DFT results

| compound | space group | theory | formation energy from the elements [eV atom⁻¹] |
|---|---|---|---|
| InAlSi | F-43m | PET-OMat-S (machine-learned potential) | 0.30 |